DFT results

At the PBE0-D3(BJ) level, gaseous Cu(Me-amd) (Me-amd: N,N'-dimethylacetamidinato) shows a shortest Cu-N distance (centre to ligand) of 1.998 Å, a longest Cu-N distance (centre to ligand) of 2.003 Å, an intrinsic atomic orbital charge on the central Cu of 0.61 e and a Bader charge on the central Cu of 0.57 e.
At the PBE0-D3(BJ) level, gaseous Cu(nacnac)(thf) (nacnac: N,N'-dimethyl-2,4-pentanediiminato, thf: tetrahydrofuran) shows a shortest Cu-N distance (centre to ligand) of 1.884 Å, a longest Cu-N distance (centre to ligand) of 1.910 Å, a Cu-O distance (centre to ligand) of 2.113 Å, an intrinsic atomic orbital charge on the central Cu of 0.66 e and a Bader charge on the central Cu of 0.61 e.
At the ωB97X-D3(BJ) level, gaseous Cu(NH2)2⁺ (singlet, rearranged, cation of: diamidocopper) shows a shortest Cu-N distance of 1.966 Å.